Calculated properties

[vdW-DF2] H2 adsorbed on bare Rh(111), coverage 1.01 per nm², intact (remark: partly dissociated, with a bond stretched by over 18%; at best metastable, as a reacted form is lower in r2SCAN+rVV10): shortest bond from adsorbate H to surface Rh = 1.80 Å
[rev-vdW-DF2] SiHCl3 adsorbed on Si-terminated MnP-type RhSi(011) (axes b < a < c): shortest bond from adsorbate H to surface Rh = 1.98 Å, longest Cl-Si bond length within the adsorbate = 2.05 Å, Si-H bond length within the adsorbate = 1.51 Å
[rev-vdW-DF2] Al(CH3)3F adsorbed on Al/Rh-terminated RhAl(110) (remark: some starts fell apart, so it may be short-lived): shortest bond from adsorbate H to surface Rh = 1.95 Å, shortest bond from adsorbate F to surface Al = 1.83 Å, longest Al-C bond length within the adsorbate = 2.00 Å, C-H bond length within the adsorbate = 1.15 Å, Al-F bond length within the adsorbate = 1.87 Å